HSE03 gives La4AgZn3 [P4/mmm] a DOS near E_F (about ±0.4 eV) of 0.847 states/eV per atom. DFT (PBEsol) predicts that Ag4Ba2Ge3Sn [No. 115] has a DOS near E_F (about ±0.4 eV) of 0.488 states/eV per atom. DFT (PBEsol) predicts that CNSiTi4 [No. 36] has a DOS near E_F (about ±0.4 eV) of 0.461 states/eV per atom and a mixing energy relative to Ti4SiN2 and Ti4SiC2 in the Cmcm structure of -14.97 meV per atom. DFT (PBEsol) predicts that the point defect v_Ta (q = 0) (site 2 of 3) in C8NbTa4V3 [No. 25] (32-atom cell) has a DOS near E_F (about ±0.4 eV) of 0.365 states/eV per atom.